Calculated properties

monoclinic NaSbSe2 (C2/c) / PBE / magnetic moment per atom 0.00 μB/atom
trigonal Hf2OSe3 (P-3m1) / r²SCAN+rVV10 / magnetic moment per atom 0.00 μB/atom